{"formula": "Ir", "sg": "Fm-3m", "case": "tungsten impurity atom on the (111) facet, unreconstructed, with the B step (close-packed, with a triangular microfacet), on the vicinal (332) surface with terraces 12.5 Å wide, one W per 8.1 Å of step, with W as an adatom on the terrace, in an hcp hollow", "xc": "r²SCAN+rVV10 on rescaled PBEsol geometries", "W site moment, m(W) [μ_B]": 0.0}